Simulation summary

Compound & Case & Method & Remark & Result \\
\hline
CdTe (F-43m) with P replacing 6.25% of the Te atoms (9.0×10²⁰ cm⁻³) & periodic neutral dopants, pristine r2SCAN+rVV10 cell & DFT-r2SCAN & the same calculation in HSE06 missed its lab check & effect of spin-orbit interaction on the optical effective mass m*$_{opt}$ (pure host, rigid bands, equal hole count) 15 % \\
SnO$_{2}$ (tetragonal, P42/mnm) with 2.08% P occupancy of the Sn site (5.7×10²⁰ cm⁻³) & host at its undoped r2SCAN lattice constants, with an ordered array of neutral impurities & DFT-r2SCAN & the same calculation in HSE06 missed its lab check & SOC-induced change in the optical effective mass (undoped host, rigid-band approximation, same electron concentration) 0.0 % \\